Computed values

Calculations on adsorbed Hf(NH2)(HI)I on Hf/N-terminated HfN(100) with rev-vdW-DF2 (remark: some starts fell apart, so it may be short-lived) yield a r(Hf–N) within the adsorbate of 2.18 Å and a r(N–H) within the adsorbate of 1.03 Å.